DFT results

Crystal	Space group	Case	Theory	Remark	Ionization potential [eV]	observed
monoclinic ordered WS₁.₇₅Te₀.₂₅	Cm	2D sheet, 2-layer	PBE+D3(BJ)	doubtful	5.61	-
(112̄0)-oriented hexagonal KCaCO₃F surface	P6̄m2	slab thickness = 5.2 Å	r2SCAN meta-GGA	-	5.94	-
Cd3SeTe2	Imm2	(010) surface, 13.5 Å film	DFT (PBEsol)	-	5.33	-
(110)-oriented cubic CsKSe surface	F4̄3m	slab thickness = 11.3 Å	WC	-	3.15	-
(110)-oriented chalcopyrite CuInS₂ surface	I4̄2d	slab thickness = 7.9 Å	DFT (PBEsol)	-	4.99	CuInS2 (I-42d): ionisation energy = 5.05 eV
InSbSe3	R3m	sheet, 2 layers	r²SCAN+D4	doubtful	4.96	-
(0001)-oriented hexagonal Li₃Bi surface	P6₃/mmc	slab thickness = 12.8 Å	DFT (PBE)	-	3.03	Li3Bi (Fm-3m): ionisation energy = 3.6 eV (photoemissive threshold)
(110)-oriented tetragonal ordered Mg₀.₅Cd₀.₅S surface	P4/mmm	slab thickness = 15.9 Å	DFT (PBEsol)	-	4.86	-
(110)-oriented CaO surface	-	slab thickness = 5.1 Å	HSE06@PBE	-	4.51	-
(010)-oriented orthorhombic KCNS surface	-	slab thickness = 16.4 Å	r²SCAN+rVV10	-	6.19	-
hexagonal BN	P6̄m2	2D sheet, 1-layer slab	HSE06 hybrid DFT	-	6.62	-
monoclinic ordered W₀.₅Mo₀.₅O₂	Cm	2D sheet, 1-layer slab	PBE+D3(BJ)	-	6.53	-